Simulation summary

compound  symmetry  system  method  remark  result
tetragonal manganese aluminum arsenide (Mn8Al7As)  I4/mmm  small pair separation  r2SCAN meta-GGA  -  DOS near E_F (about ±0.4 eV) 0.564 states/eV per atom; spin polarization near the Fermi level -43.17 %; total spin moment per cell 51.55 μ_B; maximum spin magnetic moment on a single atom 3.426 μ_B
tetragonal Cu2GaAsSe4  I-42m  -  PET-OMat-S (machine-learned potential)  doubtful: the cell is unstable against strain in DFT  Hill shear modulus 6.05 GPa; isotropic Young's modulus in the Voigt–Reuss–Hill (VRH) scheme 17.55 GPa; C11 78.58 GPa; C12 53.43 GPa; C13 49.28 GPa; C33 65.90 GPa
CsTlBr2  R-3m  S substituting for Br, 1 in 14  r2SCAN meta-GGA  -  total spin moment per cell 1 μ_B; maximum spin magnetic moment on a single atom 0.512 μ_B
rhombohedral intermetallic Mo3Co3Al2(10-10) surface  R32  10.0 Å slab  r2SCAN+rVV10  doubtful: it includes the strain energy of another functional's geometry  surface formation energy 2.7 J/m²
RuAsO4  I41md  neutral Ru vacancy, 24-atom cell  DFT (PBEsol)  -  DOS near E_F (about ±0.4 eV) 0.376 states/eV per atom
Ti8C3P2N3  P-3m1  As substituting for P, 12.5% As  r2SCAN meta-GGA  -  DOS near E_F (about ±0.4 eV) 0.324 states/eV per atom
hexagonal intermetallic SrAgIn(10-10) surface  P-62m  20.2 Å slab  r2SCAN+SOC  doubtful: it includes the strain energy of another functional's geometry  surface formation energy 0.7 J/m²
trigonal intermetallic Pt2In3(10-10) surface  P-3m1  11.8 Å slab  DFT-LDA  -  E_vac − E_F 4.6 eV
Mg3Pd2In  P4/mmm  (110) surface, 8.7 Å film  rev-vdW-DF2  -  E_vac − E_F 4.1 eV
CaYIr2Ga  Imm2  -  BEEF-vdW  -  DOS near E_F (about ±0.2 eV) 0.542 states/eV per atom
KLi2LuSb2  P-3m1  Na substituting for Li, 1 in 18  r2SCAN meta-GGA  -  lattice parameter a 4.656 Å; cell parameter along the c axis 8.546 Å; mean dopant–neighbour distance over the 3 closest atoms 3.031 Å; relative variation of the volume per atom 0.025 %
Ir8Pd  I4/mmm  (110) surface, 11.5 Å film  DFT (PBEsol)  -  surface formation energy 3.4 J/m²
HfZrSbAs  P-3m1  neutral Sb interstitial, 32-atom cell  optB88-vdW  -  DOS near E_F (about ±0.4 eV) 0.401 states/eV per atom
NaAlF4  Cmcm  (110) surface, 10.6 Å film  r2SCAN meta-GGA  -  ionization potential (IP) 8.5 eV
trigonal NbW3Se5Te3  P3m1  neutral interstitial Li atom, 36-atom supercell, referenced to the pure elements  HSE06 hybrid DFT  doubtful: it includes the strain energy of another functional's geometry  energy of formation -0.8 eV
tetragonal intermetallic Ru5Pt4(001) surface  I4/mmm  3.8 Å slab  r2SCAN+SOC  -  DOS near E_F (about ±0.2 eV) 1.250 states/eV per atom
rhombohedral intermetallic Mg2RhAl3  R-3m  -  HSE06 hybrid DFT  -  C33 230.2 GPa; C44 71.48 GPa; polycrystalline Poisson's ratio ν (Hill average) 0.236
tetragonal Cu2SiSe4  I-42m  -  PET-OMat-S (machine-learned potential)  -  volume per atom 23 A^3/atom
monoclinic Mn2FePtNiPd7  Cm  -  HSE06 hybrid DFT  doubtful: it includes the strain energy of another functional's geometry  formation energy referenced to the Cm phases of Mn2FePtNi8 and Mn2FePtPd8 -21.66 meV atom⁻¹
orthorhombic magnesium nickel oxide (MgNiO3)  Pnma  (100)-oriented surface, 7.7 Å slab  r2SCAN+rVV10  -  surface formation energy 2.0 J/m²
rhombohedral Ba2NF  R-3m  -  r2SCAN meta-GGA  -  heat of formation -2.0 eV/atom
triclinic NaIBr3  P-1  -  PET-OMat-S (machine-learned potential)  -  lowest q = 0 optical phonon frequency ν_opt (minus sign if imaginary) 27.29 cm-1
rhombohedral indium gallium zinc oxide (InGaZnO4)  R3m  Pb incorporated on the In sublattice, sublattice concentration 1/4  AM05  -  computed HOMO-LUMO gap 0.000 eV
tetragonal intermetallic La5Ga2Sn  I4/mcm  neutral antisite Sn on the La sublattice (6-fold site), calculated in a cell of 32 atoms  r2SCAN meta-GGA  -  mean outward displacement of first-shell atoms from the defect site 0.075 Å; largest host-atom relaxation distance 0.741 Å
monoclinic intermetallic Y3Cu9ZnGa5  C2/m  small pair separation  HSE06 hybrid DFT  -  DOS near E_F (about ±0.4 eV) 0.393 states/eV per atom
thallium indium iodide (Tl4InI5)  -  (010) slab, roughly 10 angstroms thick  DFT (PBEsol)  -  computed band-gap energy 1.9 eV
monoclinic intermetallic Au8CdCu5Zn2  Cm  far configuration  PET-MAD-S 1.6 (machine-learned potential)  doubtful: it relaxed to a cell whose proportions differ from the given one's by over 8%  defect–defect interaction energy (negative if attractive) -0.151 eV
orthorhombic strontium indium germanide (Sr5InGe2)  Fmmm  neutral vacant Sr site (14-fold site), calculated in a cell of 32 atoms  rev-vdW-DF2  -  DOS near E_F (about ±0.4 eV) 0.829 states/eV per atom
intermetallic Hf5In3  -  (110) slab, film thickness ~11 Å, {100}-oriented with respect to the parent cubic axes, Sn in place of the outermost In  HSE06 hybrid DFT  -  E_vac − E_F 4.0 eV
tetragonal silver copper tin sulfide (Ag2CuSnS4)  I-4  neutral native Sn interstitial, 32-atom supercell, referenced to the pure elements  r2SCAN meta-GGA  -  energy of formation 0.4 eV
Ga2AlPAs2  C2  neutral As vacancy (site 3 of 4), 48-atom cell  PBEsol+D3  doubtful: the moment doesn't fit the electron count, so bands are partly filled on this k-mesh  total spin moment per cell 0.736 μ_B; maximum spin magnetic moment on a single atom 0.236 μ_B
orthorhombic niobium carbide (Nb2C)  Pnma  -  v2-sregTM  -  DOS near E_F (about ±0.4 eV) 0.444 states/eV per atom